First-principles data

Formula  Space group  Functional  Bulk modulus B [GPa]
Ti2GaSnGe2  P1  MACE-MPA-0 (machine-learned potential)  114